Computed values

Mo2P3As in Cm, (010) surface, 4.7 Å film by LDA -> average DOS within approximately ±0.2 eV of the Fermi level 0.662 states/eV per atom
orthorhombic Zr2CuSi4 in Cmcm by HSE06 (remark: doubtful: it includes the strain energy of another functional's geometry) -> E_form -0.63 eV/atom
CaCuP2, (100) slab, around 10 Å in thickness, indices relative to the ordered structure's axes by r2SCAN (remark: doubtful) -> average DOS within approximately ±0.2 eV of the Fermi level 0.328 states/eV per atom
trigonal CsPbBiCl6 in P312 by PBEsol -> volume 38.2 Å³/atom
orthorhombic La3Ag2NiGa2Sn in Amm2 by PBEsol (remark: doubtful) -> enthalpy of mixing ΔH_mix from the P-62m end members La3Ag2NiSn3 and La3Ag2NiGa3 -1.590 meV atom⁻¹
monoclinic KAlS2 in C2, Zn incorporated on the Al sublattice (site 2 of 2), 1 of 8 replaced by PBEsol -> total magnetic moment per cell 0.983 μ_B, max. atomic spin moment m_s 0.187 μ_B
tetragonal La14YAl in P4/mmm, neutral Al-on-La antisite (site 1 of 5), 32-atom supercell by HSE12s -> average DOS within approximately ±0.4 eV of the Fermi level 1.202 states/eV per atom
orthorhombic Ba2CuO3 in Immm by r²SCAN+rVV10 -> average DOS within approximately ±0.2 eV of the Fermi level 0.113 states/eV per atom
VNi3Se4 in P-43m, Cr substituting for Ni, 1 in 12 by PBEsol -> average DOS within approximately ±0.4 eV of the Fermi level 0.789 states/eV per atom, spin polarization near E_F -3.90 %, total magnetic moment per cell 0.249 μ_B, max. atomic spin moment m_s 1.504 μ_B
KMnF3 in Pnma, O substituting for F (3-fold site), 4.17% O by r²SCAN+rVV10 (remark: not the ground state) -> total magnetic moment per cell 39 μ_B, max. atomic spin moment m_s 4.390 μ_B
VMo3B4 in Pm by PBEsol -> bulk modulus B 319 GPa
La2PtAs2 in P63/mmc, (10-10) surface, 15.0 Å film by HSE06 -> computed energy band gap 0.00 eV